Computed values

optB88-vdW//rev-vdW-DF2 run on SiF₄ adsorption on Ru/Si-terminated CsCl-type RuSi(110) (remark: the same calculation in rev-vdW-DF2 missed its lab check) finished: E_ads (negative if bound) = -0.28 eV, formation energy taking HF(g), SiH₄(g) and H₂(g) as reference states = -5.64 eV
ωB97M-V//r2SCAN+rVV10 run on clean monoclinic HfO₂(1̄11) substrate after TaCl₅ adsorption, molecular adsorbate, areal density 0.76 nm⁻² (remark: not checked against measurements) finished: adsorption energy E_ads (negative = exothermic) = -3.74 eV